Calculated properties

bare p(2×2) reconstruction of Si(100), dimers buckled, reaction Ti(NMe2)4 → Ti(NMe2)3* + NMe2* (dissociative adsorption), surface supercell of 1.18 nm² | r2SCAN+rVV10 (remark: crowded by its periodic images) | R(Ti-Si) in the transition-state geometry, new bond 2.66 Å | R(N-Si) in the transition-state geometry, new bond 1.81 Å | transition-state interatomic distance of the Ti–N bond broken in the reaction 2.81 Å | lower bound on the imaginary frequency of the transition state 40 cm^-1